Q: What does PBE0@PBE give for BAlN2 (100) (Pmn2_1) (4.2 Å film)?
A: The conduction band minimum below the vacuum level is 2.2 eV.

Q: What does revPBE+D3(BJ) give for rock-salt LaTe (001) (6.4 Å film)?
A: The specific surface energy is 0.7 J/m².

Task: estimate the r²SCAN result for neutral Si on the Ti site (SiTi) in TiSi (Cmmm) (32-atom cell, Ti-rich).
Answer: E_f 2.6 eV

Task: estimate the GGA-PBE result for As on the S site (AsS) in rock-salt MgS (1 in 27).
Answer: net spin magnetic moment per cell 1 μB and maximum local spin moment 0.307 μB

Task: estimate the r²SCAN result for CaSiGe (R3m).
Answer: ΔEf -0.5 eV per atom

Task: estimate the optB86b-vdW result for InGaNAs (11-20) (P3m1) (5.6 Å film).
Answer: E_vac − E_VBM 5.2 eV

Task: estimate the LDA result for CoAg3 (Pm-3m).
Answer: net magnetization 0.4 μ_B/atom

Q: What does vdW-DF-cx give for Bi substituting for Nb in TaNb2N3 (P-6m2) (under +1.5% of biaxial strain in the (0001) plane, 1 in 8)?
A: The density of states N(E) averaged over approximately EF ± 0.4 eV is 0.202 states/eV per atom.